DFT results

crystal, space group, method, result
SrZnS2, #166, PBE, electron effective mass 0.19 m_e
tungsten trisulfide (WS3), #221, PBE, density of states within about 0.2 eV of the Fermi level 0.651 states/eV per atom; mean Fermi velocity 5.177 10⁵ m/s